With LAK ΔSCF on r2SCAN geometries, we obtain for an O atom (neighbours Zn at 1.98 Å (which has 4 O), Zn at 1.99 Å (4 O), In at 2.08 Å (5 O), In at 2.38 Å (4 O); 3.69 Å from the defect) at an O vacancy holding one H (charge -1; as H on metal; the missing O was bonded to 3 In and 1 Zn; nearest metals In at 1.7 Å, Zn at 2.0 Å, In at 2.5 Å, In at 2.7 Å and In at 2.8 Å) in low-density amorphous InGaZnO$_4$ (5.53 g/cm³) (remark: not checked against measurements; a learned potential made the glass; it may ionize in a larger cell; metals trap two of the electrons, and in HSE06 such forms are almost never as stable as charge +1; without the cell's charged background, about 0.2 eV higher per unit of positive charge) a XPS chemical shift ΔE$_b$ of the O 1s level relative to its mean in the defect-free film of -0.62 eV.